{"compound": "trigonal Ta₂NbSiC₄", "space_group": "P3m1", "method": "GGA-PBEsol", "near-Fermi-level density of states (DOS, window half-width ≈ 0.2 eV) [states/eV per atom]": 0.366, "GH [GPa]": 76.92, "VRH Young's modulus [GPa]": 206.0, "elastic constant C11 [GPa]": 337.6, "elastic constant C12 [GPa]": 135.2, "elastic constant C13 [GPa]": 159.6}
{"compound": "PdNi2Cu2In", "space_group": "P3m1", "method": "RPA@r2SCAN", "remark": "doubtful: it includes the strain energy of another functional's geometry", "ΔHf [eV/atom]": -0.07}
{"compound": "ZrTeHI", "space_group": "R3m", "method": "LDA", "cell volume per atom [Å^3/atom]": 21.3}
{"compound": "wurtzite CdO", "space_group": "P6₃mc", "system": "uniaxial strain ∥ [11-20]: +2%", "method": "GGA-PBEsol", "wavenumber of the lowest-lying optical phonon at the Brillouin zone centre (negative if imaginary) [1/cm]": 55.44}
{"compound": "triclinic Sn₃Ag₂GeAs₆", "space_group": "P1", "method": "MACE-MPA-0 (machine-learned potential)", "bulk modulus B [GPa]": 45}
{"compound": "trigonal Pb₂Au₂CaSr", "space_group": "P-3m1", "system": "in the SrCaAu₂Sn₂ lattice", "method": "GGA-PBEsol", "near-Fermi-level density of states (DOS, window half-width ≈ 0.2 eV) [states/eV per atom]": 0.304}
{"compound": "monoclinic CdCaAs", "space_group": "C2/m", "system": "in the CaZnAs lattice", "method": "HSE", "bulk modulus B [GPa]": 77}
{"compound": "tetragonal CoTi₂", "space_group": "I4/mmm", "system": "uniaxial strain ∥ [110]: +1.2%", "method": "HSE03", "net magnetization [μB/atom]": 0.17}